- Fd-3m La2Zr2O7(110) on P21/c Ca3WO6(010): r2SCAN+rVV10 with HSE06 band edges Ev(La₂Zr₂O₇) - Ev(Ca₃WO₆) 0.464 eV, Ec(La₂Zr₂O₇) - Ec(Ca₃WO₆) 1.39 eV
- R-3m SrZrN2(10-14) on P42/mnm MnF2(110): r2SCAN+rVV10 with HSE06 band edges Ev(SrZrN₂) - Ev(MnF₂) 1.63 eV, Ec(SrZrN₂) - Ec(MnF₂) -2.04 eV
- Fm3̄m Rb₂S(111) on P3₁21 AlAsO₄(0001): r2SCAN+rVV10 with HSE06 band edges Ev(Rb₂S) - Ev(AlAsO₄) 3.01 eV, Ec(Rb₂S) - Ec(AlAsO₄) -0.257 eV
- C2/m Ga₂O₃(100) on I4/mcm Ba₃TiS₅(001): r2SCAN+rVV10 with HSE06 band edges Ev(Ga₂O₃) - Ev(Ba₃TiS₅) -3.34 eV, Ec(Ga₂O₃) - Ec(Ba₃TiS₅) -1.38 eV
- P4̄m2 AlInP₂(112) [zincblende (110)] on I4̄2d CuInS₂(110), coincidence cell 2: r2SCAN+rVV10 with HSE06 band edges Ev(AlInP₂) - Ev(CuInS₂) -0.00441 eV, Ec(AlInP₂) - Ec(CuInS₂) 0.994 eV
- P4₂/mnm CoF₂(100) on P6₃mc PbI₂(0001) [4H polytype]: r2SCAN+rVV10 with HSE06 band edges Ev(CoF₂) - Ev(PbI₂) -1.28 eV, Ec(CoF₂) - Ec(PbI₂) 1.49 eV
- P4₂/nmc ZrO₂(101) on P6₃/mmc InSe(0001): r2SCAN+rVV10 with HSE06 band edges Ev(ZrO₂) - Ev(InSe) -2.19 eV, Ec(ZrO₂) - Ec(InSe) 2.38 eV
- C2/c ZnSiO₃(110) on P6₃mc ZnO(101̄0): r2SCAN+rVV10 with HSE06 band edges Ev(ZnSiO₃) - Ev(ZnO) -1.64 eV, Ec(ZnSiO₃) - Ec(ZnO) 1.39 eV
- F-43m YNiBi(110) on F-43m HfPdSn(110): r2SCAN+rVV10 with HSE06 band edges Ev(YNiBi) - Ev(HfPdSn) 0.157 eV, Ec(YNiBi) - Ec(HfPdSn) -0.205 eV
- Fd3̄m Si(100) on Cmcm Sr₂Ta₂O₇(010): r2SCAN+rVV10 with HSE06 band edges Ev(Si) - Ev(Sr₂Ta₂O₇) 3.70 eV, Ec(Si) - Ec(Sr₂Ta₂O₇) 0.454 eV
- F4̄3m YNiSb(110) on Fm3̄m LiBr(110): r2SCAN+rVV10 with HSE06 band edges Ev(YNiSb) - Ev(LiBr) 4.29 eV, Ec(YNiSb) - Ec(LiBr) -1.45 eV
- C2/c YNbO₄(010) on C2/c Nb₂O₅(111): r2SCAN+rVV10 with HSE06 band edges Ev(YNbO₄) - Ev(Nb₂O₅) -0.491 eV, Ec(YNbO₄) - Ec(Nb₂O₅) 0.586 eV
- Pnma SrH2(100) on Pnma Cs2S(100): r2SCAN+rVV10 with HSE06 band edges Ev(SrH₂) - Ev(Cs₂S) -2.54 eV, Ec(SrH₂) - Ec(Cs₂S) -1.55 eV
- F4̄3m NbRuSb(110) on Pn3̄m Cu₂O(110): r2SCAN+rVV10 with HSE06 band edges Ev(NbRuSb) - Ev(Cu₂O) 1.10 eV, Ec(NbRuSb) - Ec(Cu₂O) 0.138 eV
- R3̄m RbYS₂(0001) on Fm3̄m SrF₂(111): r2SCAN+rVV10 with HSE06 band edges Ev(RbYS₂) - Ev(SrF₂) 6.71 eV, Ec(RbYS₂) - Ec(SrF₂) 0.865 eV
- F4̄3m CdS(110) on Pnma PbBi₂S₄(001): r2SCAN+rVV10 with HSE06 band edges Ev(CdS) - Ev(PbBi₂S₄) -0.138 eV, Ec(CdS) - Ec(PbBi₂S₄) 0.691 eV
- I4/mmm Tb2O2Te(101) on P42/mnm TiO2(110): r2SCAN+rVV10 with HSE06 band edges (remark: 4f levels left out) Ev(Tb₂O₂Te) - Ev(TiO₂) 3.02 eV, Ec(Tb₂O₂Te) - Ec(TiO₂) 1.41 eV
- Pm-3m Rb3AuO(110) on I-42d CuInS2(110): r2SCAN+rVV10 with HSE06 band edges Ev(Rb₃AuO) - Ev(CuInS₂) 0.908 eV, Ec(Rb₃AuO) - Ec(CuInS₂) 0.693 eV
- P2₁2₁2₁ BaSiO₃(001) on I4̄2d AgGaSe₂(101): r2SCAN+rVV10 with HSE06 band edges Ev(BaSiO₃) - Ev(AgGaSe₂) -2.40 eV, Ec(BaSiO₃) - Ec(AgGaSe₂) 2.67 eV
- I-4 ZnIn2Se4(001) on I4mm BaSrTi2O6(110) [perovskite (100)], fit 2: r2SCAN+rVV10 with HSE06 band edges Ev(ZnIn₂Se₄) - Ev(BaSrTi₂O₆) 1.88 eV, Ec(ZnIn₂Se₄) - Ec(BaSrTi₂O₆) 0.394 eV
- Ia3̄ Dy₂O₃(110) on Fm3̄m PbS(100): r2SCAN+rVV10 with HSE06 band edges (remark: 4f levels left out) Ev(Dy₂O₃) - Ev(PbS) -2.71 eV, Ec(Dy₂O₃) - Ec(PbS) 2.34 eV
- Pnma GeS(100) on P2₁/c Bi₂O₃(010), coincidence cell 2: r2SCAN+rVV10 with HSE06 band edges Ev(GeS) - Ev(Bi₂O₃) 1.77 eV, Ec(GeS) - Ec(Bi₂O₃) 0.398 eV
- P4/nmm WO₃(001) on Pbcn Rh₂O₃(100): r2SCAN+rVV10 with HSE06 band edges Ev(WO₃) - Ev(Rh₂O₃) -1.17 eV, Ec(WO₃) - Ec(Rh₂O₃) -2.07 eV
- Pnma Ca₂Ge(100) on R3̄m Ba₂PCl(101̄4): r2SCAN+rVV10 with HSE06 band edges Ev(Ca₂Ge) - Ev(Ba₂PCl) 1.12 eV, Ec(Ca₂Ge) - Ec(Ba₂PCl) -0.000295 eV
- Pm3̄m RbHgF₃(110) on Pm3̄m LaAlO₃(110), coincidence cell 2: r2SCAN+rVV10 with HSE06 band edges Ev(RbHgF₃) - Ev(LaAlO₃) -1.38 eV, Ec(RbHgF₃) - Ec(LaAlO₃) -4.03 eV
- I4/mmm BaO₂(001) on P4̄3m Cu₃NbSe₄(100): r2SCAN+rVV10 with HSE06 band edges Ev(BaO₂) - Ev(Cu₃NbSe₄) -0.798 eV, Ec(BaO₂) - Ec(Cu₃NbSe₄) 0.910 eV
- I4̄2d CuInTe₂(001) on P3̄m1 SrMg₂N₂(0001): r2SCAN+rVV10 with HSE06 band edges Ev(CuInTe₂) - Ev(SrMg₂N₂) 0.447 eV, Ec(CuInTe₂) - Ec(SrMg₂N₂) -1.67 eV
- P6̄m2 GaSe(0001) on P6₃mc ZnO(0001)A: r2SCAN+rVV10 with HSE06 band edges Ev(GaSe) - Ev(ZnO) 1.32 eV, Ec(GaSe) - Ec(ZnO) 0.579 eV
- F4̄3m CdTe(110) on R3̄m Ba₃V₂O₈(011̄2): r2SCAN+rVV10 with HSE06 band edges Ev(CdTe) - Ev(Ba₃V₂O₈) 2.28 eV, Ec(CdTe) - Ec(Ba₃V₂O₈) -1.77 eV
- Immm Na2PtO2(001) on F-43m ZnS(110): r2SCAN+rVV10 with HSE06 band edges Ev(Na₂PtO₂) - Ev(ZnS) 2.59 eV, Ec(Na₂PtO₂) - Ec(ZnS) 2.37 eV
- F4̄3m GaAs(110) on C2/m Ga₂O₃(100): r2SCAN+rVV10 with HSE06 band edges Ev(GaAs) - Ev(Ga₂O₃) 2.83 eV, Ec(GaAs) - Ec(Ga₂O₃) -0.0368 eV [experimental value: the interface of GaAs with Ga2O3: valence band offset = 2.6 eV (GaAs's edge is the higher, MBE film, internal photoemission), conduction band offset = 0.8 eV (Ga2O3's edge is the higher, MBE film, internal photoemission)]
- P-3m1 MgCl2(0001) on P-3m1 Mg3Nb6O11(0001), fit 2: r2SCAN+rVV10 with HSE06 band edges Ev(MgCl₂) - Ev(Mg₃Nb₆O₁₁) -6.50 eV, Ec(MgCl₂) - Ec(Mg₃Nb₆O₁₁) -0.677 eV